| compound | space group | case | theory | calculated min. direct gap [eV] |
|---|---|---|---|---|
| Mg5ZnO6 | Cmmm | at 7.5 GPa | HSE06@PBE | 6.029 |